Calculated properties

Q: What does hybrid DFT (HSE06) give for Ta5W4Al in #123?
A: The density of states within about 0.2 eV of the Fermi level is 0.426 states/eV per atom.

Q: What does rev-vdW-DF2 give for the (001) surface of ZnInGa in C2/m (17.9 Å film)?
A: The density of states within about 0.2 eV of the Fermi level is 0.375 states/eV per atom.

Q: What does r²SCAN+SOC give for the (10-10) surface of ScZr8 in P6/mmm (14.9 Å film)?
A: The density of states within about 0.2 eV of the Fermi level is 1.116 states/eV per atom.

Q: What does DFT (PBEsol) give for the (11-20) BaSrPdAl surface in #160 (film 8.8 angstroms in thickness)?
A: The density of states within about 0.2 eV of the Fermi level is 0.892 states/eV per atom.